InCdBr₃ in Pnma by r2SCAN+rVV10 -> volume 29.5 Å³ per atom
RuSbS in P2₁/c by r2SCAN+rVV10 -> bulk modulus 148 GPa
RuNb₃Ta₆ in P2₁/m, (010) face by r²SCAN -> surface energy 2.53 J/m²
BiAlB₂O₆ in R3̄ by r²SCAN -> electronic permittivity by r2SCAN 3.91
Zr3GeO8 in I-42m by r²SCAN -> energy of formation -3.27 eV per atom
AuGeTe in Pmn21, (010) surface by r2SCAN+rVV10 -> surface energy 0.20 J/m²
Ca3NiTi8F40 in Cm by PBE0 (remark: the magnetic order is undecided) -> largest atomic moment 1.78 μB, magnetisation 0.03 T
ScCuZn in Amm2, (101) surface by r²SCAN -> surface energy 1.56 J/m²